Within r2SCAN+rVV10, MnZn2As2 (P-3m1) is found to have a net spin moment of 0.00 μB/atom.

Within r2SCAN+U, MnTiF8 (Imm2, #44) (remark: the magnetic order is undecided) is found to have a net spin moment of 0.00 μB/atom.

Ba2LuBeO3(BO3) (R3m, #160) was studied in r2SCAN, where its net spin moment equals 0.00 μB/atom.

Within r2SCAN, SrInGe (P63/mmc, #194) is found to have a net spin moment of 0.00 μB/atom.

Nd2MgO2Se2 (P42/nmc, #137) was studied in PBE (remark: 4f moments left out), where its net spin moment equals 0.00 μB/atom.

Sc2Ta6Be2C9 (R-3m, #166) was studied in r2SCAN, where its net spin moment equals 0.00 μB/atom.

Tl5Se2Cl (I4/mcm, #140) was studied in r2SCAN+rVV10, where its net spin moment equals 0.00 μB/atom.

Within PBE, SnWO4 (tin tungstate) (P3121, #152) is found to have a net spin moment of 0.00 μB/atom.